Calculated properties

Formula & Functional & Remark & Result \\
\hline
elementary step C$_{2}$H$_{2}$_ads → 2 CH_ads at the Si-terminated tetragonal WSi$_{2}$(112) surface & RPBE//rev-vdW-DF2 & the surface itself rearranges & activation barrier from the adsorbed reactant 1.00 eV; energy of the transition state relative to the gas-phase reactant -0.59 eV \\
adsorbed CH$_{3}$C(C)CHCCH$_{3}$ on Ru(0001) & rev-vdW-DF2 & - & net Bader charge on the adsorbate -0.81 e; work function change on adsorption (one adsorbate per 1.02 nm²) -0.87 eV; highest harmonic wavenumber of the adsorbate 3007 cm-1 \\